Simulation summary

* Rb2Cr2NpS6 in C2/m: DFT (r2SCAN) Np 5f-band center vs. VBM (occupied states) -0.52 eV, sulfur 3p occupation number per atom 4.7, S 3p-band center vs. VBM (occupied states) -2.46 eV